Calculated properties

Compound & Space group & System & Method & Remark & Result & lab value \\
\hline
Pb1 Te1 & P63/mmc & +2.4% biaxial strain in the (11-20) plane & r²SCAN & - & computed lowest direct bandgap 0.635 eV & unstrained Pb1 Te1 (rocksalt, Fm-3m): smallest direct gap 0.32 eV (300 K) \\
In5NP2As2 & R3m & -1.6% biaxial strain in the (0001) plane & r2SCAN+SOC & - & E_strained − E_unstrained 5.547 meV per atom; half-trace of the in-plane stress tensor (compression negative) -2.296 GPa & - \\
Cl3 Li7 O2 & I4/mmm & - & PET-OMat-S (machine-learned potential) & - & atomic volume 12.8 A^3/atom & - \\
Mo1 O2 Y2 & I4/mmm & - & HSE & not the ground state & formation energy -1.88 eV per atom & - \\
Al4 N3 P1 & Cm & - & MN12-L & - & average electron effective mass 0.32 m₀ & - \\
In4Sn2TeS & I-4 & - & PET-MAD-S 1.6 (machine-learned potential) & - & atomic volume 33.5 A^3/atom & - \\
Ag1 Ba2 Cd2 Cu1 S5 & Cm & - & GGA-PBEsol & - & atomic volume 22.6 A^3/atom & - \\
Br1 Cs1 F2 & Pnnm & - & SCAN+rVV10 & - & computed Eg 3.85 eV & - \\